compound; space group; case; functional; average DOS within approximately ±0.2 eV of the Fermi level [states/eV per atom]; spin polarisation near the Fermi level [%]; highest spin magnetic moment among all atomic sites [μB]
CoNi₃ intermetallic; #166; (101̄0)-oriented surface, film 4.2 angstroms in thickness; GGA-PBEsol; 1.553; -78.48; 1.884